DFT results

With HSE, we obtain for Cd3SbCl3 (Pm) (carriers: both) a N_v*K* for holes (HSE06) of 3.9, an assured valence-band Fermi surface complexity factor N_v*K* from HSE06 of 3.9, a minimum vertical separation between the two highest valence bands near the VBM (HSE06) of 0.85 eV and an average effective mass of the heavier carrier (HSE06) of 0.356 m_e. With HSE, we obtain for defect chalcopyrite Al2HgS4 a N_v*K* for holes (HSE06) of 4.3, a hole mass m_h along the lowest-mass direction with the HSE06 hybrid functional of 2.07 m_e, a largest eigenvalue of the HSE06 hole effective mass tensor of 2.36 m_e, a minimum vertical separation between the two highest valence bands near the VBM (HSE06) of 0.00 eV, an assured valence-band Fermi surface complexity factor N_v*K* from HSE06 of 3.7 and an assured valence-band density of states effective mass at the HSE06 level of 4.62 m_e.